| compound | space group | system | functional | mean transverse normal strain [%] |
|---|---|---|---|---|
| HfNbCrN3 | P3m1 | -1% uniaxial strain along [0001] | PBEsol | 0.292 |
| Co2HfSi2 | I4/mmm | +0.8% uniaxial strain along [001] | PBEsol | -0.231 |
| MnNi4Co5 | P3m1 | -3% uniaxial strain along [1-100] | PBEsol | 0.946 |
| RhNiAl2 | P4/mmm | +1.2% uniaxial strain along [001] | PBE | -0.447 |
| TiRuIrAl | P4mm | +3% uniaxial strain along [001] | PBEsol | -0.730 |
| Hf4Ti3N7 | R-3m | +1.5% uniaxial strain along [0001] | r2SCAN | -0.412 |
| Sc2InAl2N5 | R-3m | -1% uniaxial strain along [0001] | PBEsol | 0.180 |
| rhombohedral BaTiO3 | - | -3.6% uniaxial strain along [1-100] | PBE | 1.319 |